DFT results

r2SCAN+D3(BJ) run on Hf₂VSSe₅ (#156) finished: a-axis lattice constant = 3.642 Å, lattice parameter c = 18.07 Å, volumetric mass density = 6.680 g/cc, mean nearest-neighbour distance = 2.583 Å